tetragonal CuPd₃Sc₄ (104) surface in P4/mmm by r2SCAN → electron work function 3.6 eV
tetragonal Ga₃Ir (201) surface in P4₂/n by r2SCAN → electron work function 4.3 eV